Computed values

[DFT-r2SCAN] 2H-silicon carbide (P6_3mc), (10-10) surface plane, SiC-terminated, with SiC beneath: outer atoms move out from slab middle (Si) = -0.25 Å, outer atoms move out from slab middle (C) = -0.09 Å
[DFT-r2SCAN] alpha-V5As3, (110) surface plane, terminated by a half-occupied layer of As, with 2 V beneath: moment within spheres of topmost atoms (V) = 1.65 μB
[DFT-r2SCAN] CdSnGeAsP (P1), (001) surface, ending in half a plane of Cd over GeP: work function = 3.9 eV
[r2SCAN+U] manganese metavanadate (MnV2O6) (C2/c), (100) surface plane, O-terminated, with O, V and O beneath, from the bulk band edges: electron affinity = 6.2 eV